r2SCAN+SOC predicts that Au4 K4 S1 Se3 (#6) has a ΔHf of -0.83 eV per atom.

optB88-vdW predicts that Cd1 In1 Ti10 (#12) (remark: doubtful: it includes the strain energy of another functional's geometry) has a ΔHf of -0.03 eV per atom.